orthorhombic TiVSi4 (space group Amm2) by MACE-MPA-0 (machine-learned potential) -> average volume per atom 13.5 Å^3/atom